K2 Se2 Te1 (#36) was studied in r2SCAN meta-GGA, where its crystal density equals 3.72 g/cc and its cohesive energy (E_coh) equals 2.78 eV/atom.
CsIn3 (P63/mmc) was studied in r2SCAN+rVV10, where its crystal density equals 5.02 g/cc, its cohesive energy (E_coh) equals 2.32 eV/atom and its density of states at the Fermi level equals 0.567 per eV per atom.
Ag2 Al1 Zr2 (#139) was studied in r2SCAN meta-GGA, where its flat-surface solar absorptance equals 39 %, its plasmonic figure of merit −ε′/ε″ at 300 nm equals 0.47, its R at 300 nm equals 54 %, its visible light transmission (VLT) at 10 nm film thickness equals 19 %, its 300 nm reflectivity contrast between light polarizations equals 2 points and its principal plasma energy ratio ħω_p,mid/ħω_p,max equals 1.
Ag1 I1 Pb1 Te1 (#156) was studied in r2SCAN meta-GGA, where its mean atomic volume equals 35.5 Å3/atom.